According to PBE, In2AsSb [P4mm] (started as Pmm2) has a relative total energy (P4mm phase taken as zero) of 0.00 meV/atom. At the r2SCAN level, WTeO6 [Fm-3m] (remark: doubtful: it includes the strain energy of another functional's geometry) shows a relative total energy (P4mm phase taken as zero) of -10.53 meV/atom. According to WC, cubic PbTiO3 [Pm-3m] (started as Pmmm) (remark: doubtful: it includes the strain energy of another functional's geometry) has a relative total energy (P4mm phase taken as zero) of 12.23 meV/atom. According to rigid-ion Morse (force field), rhombohedral BaTiO3 [R3m] (remark: doubtful) has a relative total energy (P4mm phase taken as zero) of -0.01 meV/atom.